First-principles data

We ran MEAM (force field) on Co<sub>3</sub>Fe<sub>2</sub>Ni<sub>5</sub> (P4/mmm) and found that its cell volume per atom is 11.3 Å^3/atom.
When rhombohedral BFO (R3c) (at 5 GPa) is calculated with PBEsol, the largest on-site spin moment is 3.645 Bohr magnetons. Measurements on BiFeO3 (R3c) at ambient pressure find an ordered moment of 3.75 μB (for Fe).
When Mg<sub>2</sub>TiSiO<sub>6</sub> (R3) is calculated with r²SCAN+D3(BJ), the Voigt–Reuss–Hill shear modulus is 111.8 GPa, the Young's modulus E in the Hill approximation is 282.3 GPa, the c<sub>11</sub> is 400.9 GPa, the c<sub>12</sub> is 160.3 GPa and the c<sub>13</sub> is 93.19 GPa.
When matlockite PbFCl is calculated with AM05, the lowest zone-centre optic mode frequency (negative when imaginary) is 50.19 cm⁻¹.
When In3GaO6 (R3) is calculated with r²SCAN+D3(BJ), the cell volume per atom is 11.8 Å^3/atom.
When YSc3InN5 (Cm) is calculated with PET-OMAD-S (machine-learned potential), the E<sub>f</sub> is -1.56 eV per atom.
We ran PBE on CrWN2 (Pmm2) (+4.5% shear strain between [010] and [001]) (remark: doubtful) and found that its mean distance to the closest neighbouring atom is 2.100 Å, its shortest center-to-vertex distance in the N coordination polyhedron is 2.076 Å and its first-shell N bond distance (max.) is 2.164 Å.
When KSnSb (P6<sub>3</sub>mc) is calculated with r2SCAN, the Voigt–Reuss–Hill shear modulus is 15.01 GPa, the Young's modulus E in the Hill approximation is 37.27 GPa, the c<sub>11</sub> is 49.69 GPa, the c<sub>12</sub> is 15.71 GPa and the c<sub>13</sub> is 13.99 GPa.
When TiMoN<sub>2</sub> (Cc) is calculated with PET-OMat-S (machine-learned potential) (remark: without LO-TO splitting), the highest optical phonon frequency at Γ is 613 cm⁻¹.
We ran PBE+SOC on Ga<sub>2</sub>NP (P3m1) (on the lattice of Al2NP) and found that its average DOS within approximately ±0.2 eV of the Fermi level is 0.078 states/eV per atom.
We ran PET-OMAD-S (machine-learned potential) on wurtzite SiGe (P63mc) and found that its bulk modulus is 76 GPa.
When In<sub>6</sub>NP<sub>5</sub> (C222) is calculated with PBE, the E<sub>f</sub> is -0.12 eV per atom.